First-principles data

iridium ditelluride (P-1) by r2SCAN -> formation energy -0.3 eV per atom
In2CrGeO8 (Amm2) by r2SCAN -> formation energy -1.8 eV per atom